Simulation summary

CsSc3Zr4N8 (P3m1) by r2SCAN+rVV10 -> density ρ 5.95 g/cm^3, cohesive energy (E_coh) 6.65 eV/atom, DOS(E_F) 0.081 per eV per atom
V2W8Mo2O35 (P-1) by r2SCAN+rVV10 -> density ρ 6.17 g/cm^3, decomposition energy (negative if stable) 28 meV per atom, cohesive energy (E_coh) 6.31 eV/atom
anti-Ruddlesden-Popper Ba4Sb2O by DFT (r2SCAN) -> density ρ 5.26 g/cm^3, decomposition energy (negative if stable) -37 meV per atom, cohesive energy (E_coh) 4.08 eV/atom
Na4Sn2Ge3O12 (R-3c) by DFT (r2SCAN) -> density ρ 4.40 g/cm^3, decomposition energy (negative if stable) 16 meV per atom, cohesive energy (E_coh) 4.59 eV/atom
MnFeIr2 (Cmcm) by DFT (r2SCAN) -> density ρ 15.22 g/cm^3, decomposition energy (negative if stable) 63 meV per atom, cohesive energy (E_coh) 5.81 eV/atom, DOS(E_F) 0.63 per eV per atom
PtRhO2 (P6_3/mmc) by DFT (r2SCAN) -> density ρ 11.51 g/cm^3, decomposition energy (negative if stable) 6 meV per atom, cohesive energy (E_coh) 4.89 eV/atom, DOS(E_F) 0.09 per eV per atom
MgAl2GeN4 (Pc) by DFT (r2SCAN) -> density ρ 3.90 g/cm^3, decomposition energy (negative if stable) 15 meV per atom, cohesive energy (E_coh) 5.16 eV/atom
Zn4In3Ge4Te12 (P3m1) by r2SCAN+rVV10 -> density ρ 6.18 g/cm^3, decomposition energy (negative if stable) 82 meV per atom, cohesive energy (E_coh) 2.90 eV/atom, DOS(E_F) 0.16 per eV per atom
TlInGe4Se6S4 (I-4) by r2SCAN+rVV10 -> density ρ 3.75 g/cm^3, cohesive energy (E_coh) 3.46 eV/atom
Cu5SbSiS7 (P1) by DFT (r2SCAN) -> density ρ 4.41 g/cm^3, decomposition energy (negative if stable) 38 meV per atom, cohesive energy (E_coh) 3.79 eV/atom
InReN2 (Imma) by DFT (r2SCAN) -> density ρ 7.04 g/cm^3, decomposition energy (negative if stable) 225 meV per atom, cohesive energy (E_coh) 4.69 eV/atom, DOS(E_F) 0.35 per eV per atom
Ni5Ge2 (Cmmm) by DFT (r2SCAN) -> density ρ 9.25 g/cm^3, cohesive energy (E_coh) 4.65 eV/atom, DOS(E_F) 0.336 per eV per atom